Computed values

| Crystal | Case | Theory | Remark | Defect charge q stable over the whole Al0.25Ga0.75N bandgap [e] |
|---|---|---|---|---|
| near-interface Si dangling bond (3 × N back bonds) with NH2 added, Si3N4 on polar Al0.25Ga0.75N faces | 1.0 Å into amorphous Si3N4 from interface 2 (N face, (000-1), of Al0.25Ga0.75N) | HSE | one site in one model; shallow levels aren't counted; a lower structure may be missing | 0.00 |
| near-interface Ga dangling bond (3 × N back bonds) with OH added, SiO2 on polar Al0.25Ga0.75N faces | depth 0.5 Å in Al0.25Ga0.75N from interface 1 between metal-polar (0001) Al0.25Ga0.75N and SiO2 | HSE | one site in one model; shallow levels aren't counted; a lower structure may be missing; the passivant also bonds to other atoms | 0.00 |
| Ga replacing Al near the interface between an Al2O3 overlayer and Al0.25Ga0.75N(0001) | a-Al2O3/Al0.25Ga0.75N(000-1) N-face, interface 2, 3.1 Å into the a-Al2O3, site bonded to 4 O | HISS | one site in one model; shallow levels aren't counted | 0.00 |